Computed values

Formula; Symmetry; Case; Theory; Remark; Result
amorphous InGaZnO4 slab bearing 6.9 OH per square nanometer of surface; -; "band of the antisymmetric Ga-O stretch of OH bonded to Ga and W (mixed with the skeletal bend at W bonded to four F and three O; symmetric W-O stretch of OH bonded to Ga and W; one mode per cell) at the reacting site after the step O-WF5* + H2O → O-WF4(OH)* + HF (earlier: WF6 binds at O-H and loses F as HF), 1.2 nm² per periodic cell"; GGA-PBEsol; "not checked against measurements; one small patch, and a learned potential made the glass; the product may have lower forms"; infrared intensity (per cell, field normal to the surface) 11 km/mol
F_O-doped α-Ga2O3 (R-3c) at 4.17% O-site occupancy (2.6×10^21 cm^-3); -; periodic charge-neutral doping, pristine r2SCAN lattice constants, SOC not included; HSE06 on r2SCAN geometries; not checked against measurements; dopant scattering potential for electrons (rms matrix element times cell volume, between states 0.86 Å⁻¹ apart and 1.91 eV from the band edge) 19 eV Å³
tetragonal SrTiO3; I4/mcm; Mg on Ti's site next to interstitial H, charge 0, spin 1/2, about C1 symmetry, nucleus: O with 2 Ti at 1.92 to 2.05 Å and 2 Sr at 2.66 to 2.69 Å, 2.55 Å from the atom with the most spin; DD-PBE0 on HSE06 geometries; "this charge is never the stable one; some of the distortion may be the host's own"; "isotropic ¹⁷O hyperfine coupling a -18.5 MHz; axial ¹⁷O hyperfine coupling b (A∥ = a + 2b) -25.5 MHz; quadrupole coupling eQVzz/h of ¹⁷O -2.70 MHz; net spin on the atom (in its Voronoi cell) 0.156 electrons"
Si(100)-(2×1), with one H on each dimer atom; -; "band of the Si-H stretch of SiH bonded to three Si (the higher in wavenumber of 2 such; one mode per cell) at the reacting site after the step Si-H* + Hf(NEt2)4 → Si-Hf(NEt2)3* + HNEt2, 1.2 nm² cell"; GGA-PBEsol; "not checked against measurements; the product may have lower forms"; infrared intensity (per cell, field normal to the surface) 9.2 km/mol
amorphous-phase In2O3; -; "O atom (bonded to 4 In; 3.12 Å from the defect) at interstitial H (charge -1; as a hydroxyl; nearest metals In at 2.5 Å, In at 2.7 Å, In at 2.8 Å, In at 2.9 Å and In at 2.9 Å)"; HSE06 on r2SCAN geometries; "such values missed their lab check; a learned potential made the glass; it may ionize in a larger cell; metals trap two of the electrons, and in HSE06 such forms are almost never as stable as charge +1; includes a lasting rearrangement of the glass; the sign means little, as η is near 1"; quadrupole coupling C_Q of ¹⁷O 1.87 MHz
4H-SiC; P63mc; Ti on Si's site next to interstitial O, 4H polytype, charge +1, Cs symmetry; PBEsol at r2SCAN's lattice; -; bond length O-C (at the defect) 1.374 Å
zinc blende ZnO with Na on 16.7% of the cation sites and Ga on 16.7% of the cation sites; -; stress-free, one quasi-random Zn32Na8Ga8O48 cell; r2SCAN+rVV10; -; "mean Bader charge of Zn 1.27 e; mean Bader charge of Ga 1.90 e; mean Bader charge of Na 0.85 e; mean Bader charge of O -1.31 e"
amorphous Si3N4 slab bearing 4.3 NH2 and 4.3 NH per square nanometer of surface; -; etch step (*N)2(*NH)SiF + HF(g) → (*N)(*NH)SiF2 + *NH (HF breaking the Si-N back bond (to *N), with a neighbouring group of the surface as the proton's relay), reacting Si: initial d(Si-F) = 1.61 Å, d(Si-N) = 1.70, 1.78, 1.82 Å, 1.82 Å bond broken, 1.16 nm² supercell; r2SCAN+rVV10; "one patch of a glass that a learned potential made; one site of one small amorphous model; the surface is metastable, as it has a lower form"; computed gap of the thin slab with its surface states (before the step) 3.86 eV
substitutional N on the O site near the Si3N4 surface covered with SiO2; -; within a-Si3N4, 0.3 Å beyond interface 2, first shell of 2 Si; r²SCAN; "one site in one model; the glass itself may hold the carrier; the same calculation in HSE06 missed its lab check"; transition level above valence band of amorphous Si3N4 (0/-1) 0.91 eV
amorphous Ga-Zn oxide (Ga:Zn = 2:1); -; "Ga atom (bonded to 4 O; 3.52 Å from the defect) at an O vacancy (charge +2; the missing O was bonded to 2 Ga and 2 Zn; nearest metals Ga at 2.2 Å, Zn at 2.4 Å, Ga at 2.4 Å, Zn at 2.7 Å and Zn at 2.8 Å)"; r²SCAN; "not checked against measurements; a learned potential made the glass; without the cell's charged background, about 0.2 eV higher per unit of positive charge; with the core hole its sign may differ"; "initial-state Ga 1s binding-energy shift (relative to its element's mean in the defect-free film) -0.19 eV; initial-state Ga 1s binding-energy shift (relative to the same atom without the defect) 0.09 eV"
Ru(0001)/β-Si3N4(0001) CSL heterointerface containing Cr; -; areal solute density 1/1.58 nm⁻², commensurate 25:3 surface cells, θ = 30°, ε(Si3N4) = 2.6%, 2.6%; r²SCAN; "this method missed its lab check; an idealized interface, with no sites tried inside the Si3N4; the fracture surfaces are metastable; includes a transfer of charge that parted faces wouldn't have"; "Rice-Wang change in the work of separation per solute atom (negative if embrittling) (solute on the Si3N4 fracture surface) 0.22 eV; change in the work of separation per area (solute on the Si3N4 fracture surface) 0.02 J/m²"
theta-alumina; -; N–vacancy complex (N_O–V_Al), charge -1, spin 1/2, on the Al site with 4 O at a mean 1.77 Å and the O site with 3 Al at a mean 1.79 Å, about C1 symmetry, nucleus: Al with 5 O at 1.82 to 1.97 Å and 1 N at 2.02 Å, part of the defect, 2.02 Å from the atom with the most spin; DD-PBE0 on HSE06 geometries; "this charge is never the stable one; the sign means little, as η is near 1"; quadrupole coupling eQVzz/h of ²⁷Al -5.58 MHz
clean, dimerized Si0.5Ge0.5(100) with p(2x2) dimer buckling; -; "C atom (bonded to H, 2 C and Hf; one of 5 alike) of intact adsorbed HfCp(NMe2)3, 0.82 nm⁻² coverage"; r2SCAN ΔSCF on r2SCAN+rVV10 geometries; "its lab check passed, but had no case like this; one random arrangement of the alloy; partly dissociated, with a bond stretched by over 18%; at best metastable, as a reacted form is lower"; core-level C 1s binding energy (from the vacuum level of the adsorbate-free surface, calibrated to one measured line) 289.83 eV
GaAs(110), with one OH on each top Ga and one H on each top As; -; "Si atom (in Cl5Si2; bonded to 2 Cl and Si, and to O of the surface) of the adsorbed product of the step O-H* + Si2Cl6 → O-Si(SiCl3)Cl2* + HCl (SiCl3 = trichlorosilyl), coverage 0.74 per nm²"; PBEsol ΔSCF on r2SCAN+rVV10 geometries; "not checked against measurements; the surface is metastable, as it has a lower form; the product may have lower forms"; core-level Si 2p3/2 binding-energy shift (relative to Si bonded to 3 Cl and Si in gaseous Si2Cl6) -1.93 eV
gas-phase formation of Mo(CH3S)F5 and HF from MoF6 and CH3SH by protonolysis; -; -; r2SCAN-D4//ωB97X-D3(BJ); the same calculation in ωB97M-V missed its lab check on activation energies; activation enthalpy at 298 K (from separated reactants, singlet path) 46.3 kJ/mol
monoclinic zirconia; P2_1/c; C-for-O substitution (C_O), O site with 3 Zr ligands, mean bond length 2.09 Å, net spin moment 0 μB when the charge is +4 and 1 μB when it is +3; HSE; it has rearranged away from the named sites; "mass-weighted displacement ΔQ between the charge states (+4/+3) 2.32 amu^½ Å; largest displacement of an atom between the charge states (+4/+3) 0.20 Å"
anatase TiO2 with 1 Dy for Ti and 1 F for O in 16 formula units; -; lowest arrangement found, stress-free; GGA-PBEsol; "the same calculation in r2SCAN+rVV10 missed its lab check; the rutile cell can't hold a distortion that may lower it; these methods wrongly put other TiO2 phases below rutile"; energy relative to the rutile phase -65.8 meV per formula unit
ScAl; Pm-3m; Pd migration by the vacancy mechanism, on Sc's site, paired with a vacancy of Sc, rich limits set by the pure elements or spontaneous vacancies, ignoring other compounds; RPBE on r2SCAN geometries; "the same calculation in r2SCAN missed its lab check; the whole cell distorts, so it may depend on the cell's size; may not be converged with the cell's size; an upper bound; diffusion in real samples may be far faster"; "activation energy of diffusion with equilibrium vacancies (Sc-rich) 2.38 eV; activation energy of diffusion with equilibrium vacancies (Al-rich) 1.52 eV"
hydroxylated wurtzite ZnO(10-10) with 3.0 terminal OH, 3.0 bridging OH and 3.0 H2O per nm²; -; "surface Zn atom (bonded to 3 O, and to S of the adsorbate; 1.4 Å below the adsorbate-free surface's top heavy atom) beside reacted EtSH (split into C2H5S (on Zn) and H2O (with OH from the slab, with no bond to the surface)), 0.75 nm⁻² coverage"; r2SCAN+rVV10; other products may be lower; "shortest bond length Zn-O 1.95 Å; longest bond length Zn-O 2.04 Å; bond length Zn-S (to the adsorbate) 2.28 Å"
amorphous indium gallium zinc oxide with an atomic ratio of In:Ga:Zn = 10:1:1; -; "Ga atom (bonded to 4 O; 3.82 Å from the defect) at an O vacancy holding one H (charge +1; as H on metal; the missing O was bonded to 2 In and 1 Ga; nearest metals Ga at 2.0 Å, In at 2.3 Å, In at 2.7 Å, Zn at 3.7 Å and Ga at 3.8 Å)"; LAK on r2SCAN geometries; "such values missed their lab check; a learned potential made the glass"; quadrupole coupling C_Q of ⁷¹Ga 15.2 MHz
an O vacancy near the interface of orthorhombic HfO2(100) on amorphous Al2O3; -; 0.1 Å into the amorphous Al2O3 from interface 2, at a site bonded to 2 Al + 2 Hf; r²SCAN; "one site in one model; a lower structure may be missing; the same calculation in HSE06 missed its lab check"; effective correlation energy U (charge +1) -0.19 eV
vapor-phase conversion of GeH3Cl and AlH3 into GeH4 and AlH2Cl by exchange of ligands; -; -; ωB97X-D3(BJ); -; "Ge-Cl distance (reacting bond in the first reactant) 2.15 Å; Ge-Cl Mayer bond order (reacting bond in the first reactant) 1.01; Hirshfeld charge on the Ge in the first reactant 0.33 e; Al-H distance (reacting bond in the second reactant) 1.59 Å; Al-H Mayer bond order (reacting bond in the second reactant) 0.95; Hirshfeld charge on the Al in the second reactant 0.49 e"
the reaction MoO(OH)Cl2* → MoO2Cl2* + H* on Mo/Si-terminated tetragonal MoSi2(110); -; -; rev-vdW-DF2; this method missed its lab check; activation barrier from the adsorbed reactant 0.82 eV
non-crystalline SiOₓ of composition x = 1.75 (Si40O70 cell); -; reaction Si-Si + NH3 → Si-NH2 + H-Si of one molecule with one Si-Si bond, at one 2.32 Å bond picked as typical, with the attacked Si bonded to 3 O and 1 Si, and the leaving Si to 2 O and 2 Si at angles of 106°, 106° and 117° to the bond, before the molecule comes; r2SCAN+rVV10; the glass is a bond-switching model; "Bader charge of the attacked Si 2.26 e; Bader charge of the leaving Si 1.89 e"